compound, system, theory, remark, "log10(k_1/s⁻¹), forward step, T = 200 °C", "log10(k_1/s⁻¹), forward step, T = 300 °C", "log10(k_1/s⁻¹), forward step, T = 400 °C"
adsorbed HCOOH → adsorbed COOH + adsorbed H on Ru(10-15) bearing 2.4 Me-amd ligands per nm², "1.69 nm² cell, Me-amd: N,N'-dimethylacetamidinate", harmonic transition-state theory on RPBE//rev-vdW-DF2, "no saddle, as the path falls straight to the products; the reactant is unbound in this method, so this means little", 8.7, 9.3, 9.6
reaction Ir(EtCp)(CO)2* → Ir(CO)2* + (EtCp)* on Ir(111) precovered with 1.9 (EtCp) per nm², 1.61 nm² cell, harmonic transition-state theory on RPBE//rev-vdW-DF2, "an adsorbate's ring lies on the surface, and has nearly left its metal; the barrier may be too high, as the path starts above the reactants' lowest state; may be too fast, as any rise to the separated fragments isn't counted; the reactant is unbound in this method, so this means little", 5.0, 6.5, 7.6